| Compound | System | Theory | Remark | Indium-115 quadrupolar coupling C_Q [MHz] |
|---|---|---|---|---|
| amorphous InGaO_x (In/Ga = 1/2) | In atom (bonded to 5 O and 1 H; to 5 O without the defect; 1.95 Å from the defect) at interstitial H (charge -1; as H on metal; nearest metals Ga at 1.7 Å, In at 1.9 Å, In at 2.4 Å, Ga at 2.9 Å and Ga at 3.4 Å) | LAK on r2SCAN geometries | such values missed their lab check, which had only other elements; a learned potential made the glass; usually not the lowest form at this charge | -145 |